Calculated properties

r²SCAN gives an In atom (bonded to 6 O; 3.57 Å from the defect) at interstitial H (charge -1; as H on metal; nearest metals Zn at 1.6 Å, Zn at 1.7 Å, Zn at 3.0 Å, Ga at 3.1 Å and Zn at 3.2 Å) in am-InGaZnO4 (remark: such values missed their lab check, which had only other elements; a learned potential made the glass; usually not the lowest form at this charge) a quadrupole coupling constant C_Q of ¹¹⁵In of -160 MHz and an asymmetry parameter η of the electric field gradient tensor of 0.27.